{"formula": "CuCaNaF6", "sg": "P-31c, no. 163", "xc": "r2SCAN", "field gradient Vzz (F) [×10²¹ V/m²]": 12.2, "field gradient's asymmetry (F)": 0.26}